crystal	space group	case	method	remark	result
dissociation of adsorbed HCOOH into adsorbed CHOH and O on Ir(111) with 1.9 preadsorbed Cp ligands per nm²	-	surface cell area 1.61 nm²	harmonic transition-state theory on optB88-vdW//rev-vdW-DF2	the same calculation in rev-vdW-DF2 missed its lab check on clean surfaces' barriers; the layer has a lower arrangement that the search missed; any barrier to entering the layer is left out	log10 of the reactive sticking probability at 300 °C, assuming no blocking by the layer -6.0
a single Ti adatom at an A step (with a square microfacet) of Al(111)	-	-	r2SCAN+rVV10	this method missed its lab check on metal adatoms; the adatom is metastable, as it's lower once it enters or rearranges the surface	adsorption energy of the adatom attached to the step from the lower terrace, free-atom reference (negative = bound) -4.148 eV
P42/nmc tetragonal HfO2:(La,H), La on 3.12% of cation sites, H on 1.56% of anion sites	-	cell and ions relaxed to zero stress, single Hf31LaO63H SQS cell	r2SCAN+rVV10	the tetragonal cell is distorted, and is tetragonal only on average	theoretical density 10.379 g/cm^3
h-BN	-	aluminum–oxygen defect pair (Al_B–O_N), at the measured lattice, charge 0, spin 1/2, about Cs symmetry, nucleus: B with 3 N at 1.44 to 1.45 Å, 2.51 Å from the atom with the most spin, mean of 2 alike	r2SCAN on HSE06 geometries	-	C_Q(¹¹B) 3.66 MHz; atomic spin population (Voronoi partitioning) 0.013 electrons
SiHI2 adsorbed on Si-terminated CoSi2(111) precovered with 3.4 (EtCp) per nm²	-	1.49 nm² cell	RPBE//rev-vdW-DF2	the same calculation in rev-vdW-DF2 missed its lab check on clean surfaces; the layer has a lower arrangement that the search missed	E_form (ref. HI(g), SiH4(g), H2(g)) -0.24 eV
monoclinic O2Zr	P2_1/c	platinum atom occupying a zirconium lattice site (Pt_Zr), N↑ − N↓ equivalent to 2 μB at q = +2 and 1 μB at q = +1	DD-r2SCAN	the same atoms are lower as another defect; such values missed their lab check	emission bandwidth at 0 K for electron capture by a center of charge +2 0.52 eV
aqueous cleavage of the Si-C bond of Si(OH)F2-CH2SiH3 (a cluster model of SiC or SiCO) by HF with H3O⁺	-	3 additional explicit water molecules, 1 M preassociated etchant, associative pathway	PBE0-D3(BJ)/SMD//B3LYP-D4	this method missed its lab check; the change with temperature is unreliable	lg(k/s⁻¹) per bond from Eyring theory at 80 °C and c(preassociated etchant) = 1 mol/L -10.7
beta-Si3N4	P63/m	Ag on Si's site, charge +1, spin 2, about Cs symmetry, nucleus: Si with 4 N at 1.71 to 1.76 Å, 1.76 Å from the atom with the most spin, the lower in axial coupling's size of 2 such	HSE06	the ground state is unsure	atomic spin population (Voronoi partitioning) 0.004 electrons; N_s↑ − N_s↓ in the atom's PAW sphere -0.003 electrons; local p-channel spin population (PAW-sphere projection) -0.007 electrons; d-orbital spin population in the atom's PAW sphere 0.007 electrons
a 4-atom Mg cluster on α-cristobalite SiO2(101) with 4.9 F per nm²	-	unreacted with the surface	r2SCAN+rVV10	this method missed its lab check; the flat form may be barely stable, or a saddle; the flat form isn't level	energy change on going from the flat-lying to the heaped or upright form -0.80 eV
β-Ga2O3	C2/m	Fe on Ga's site next to interstitial Li, in its lowest form at each charge	r2SCAN	not checked against measurements	relaxation volume in charge state 0 9.7 Å3
α-quartz GeO2	P3_121	aluminum–phosphorus defect pair (Al_Ge–P_Ge), charge state 0, C1 symmetry	PBEsol at r2SCAN's lattice	-	average P–O bond length over 4 bonds to the defect P 1.551 angstrom; average Al–O bond length over 3 bonds to the defect Al 1.742 angstrom
Si0.5Ge0.5(100)-(2×1), with one H on each dimer atom, after adsorbing 3.3 HCl per nm²	-	removal of one surface atom as SiCl3(g), 1.23 nm² cell	RPBE//r2SCAN+rVV10	not checked against measurements; a rebuilt layer, which a real surface needn't reach; an upper bound; one random arrangement of the alloy	minimum removal energy over the sites sampled, any ligands coming from the surface 2.06 eV
amorphous InGaZnO4 quenched at 3 K/ps	-	metal with a share of the trapped electrons at interstitial H (charge -1; with two electrons trapped on metals)	r2SCAN ΔSCF	not checked against measurements; a learned potential made the glass; most sites may ionize in a larger cell; some sites aren't minima in HSE06; most sites include a lasting rearrangement of the glass; most sites are probably less stable than at charge +1	In 3d XPS BE shift variability between sites where the probed atom is In (1 SD, n = 33) 0.31 eV
adsorbed CoCl on CoSi(100) (mixed Co/Si termination, CH3 precoverage 6.8 nm⁻²)	-	surface cell area 1.17 nm²	RPBE//rev-vdW-DF2	the same calculation in rev-vdW-DF2 missed its lab check on clean surfaces; the layer rearranges into a higher form than its reference, and a lower one may exist	formation energy w.r.t. Co(s) + HCl(g) + H2(g) -0.09 eV; ΔE_ads relative to the clean surface (positive = weaker adsorption) 0.50 eV
the reaction Cu(CH3CH(CH2)CH3)* + H* → Cu* + CH3CH(CH3)CH3* on Al/Cu-terminated θ-CuAl2(101)	-	-	RPBE//rev-vdW-DF2	a bond is so stretched that an adsorbate may be little more than its pieces; the barrier may be far too high, as the path may not begin at the reactant's lowest pose; the path may not begin at the reactant's pose	E_a relative to separately adsorbed reactants 0.91 eV
Si-H bond scission in Si(SiH3)F2-H by OH⁻ and N(CH3)4⁺ in aqueous solution (model of silicon)	-	3 additional explicit water molecules, 1 M preassociated etchant, associative pathway	ωB97M-V/C-PCM//B3LYP-D4	this method missed its lab check; another path, with a much lower barrier, may be taken instead	Gibbs free energy barrier at 25 °C (largest rise from the reactants or any preceding minimum) 67.5 kJ mol⁻¹; lg(k/s⁻¹) per bond from Eyring theory at 25 °C and c(preassociated etchant) = 1 mol/L 1.0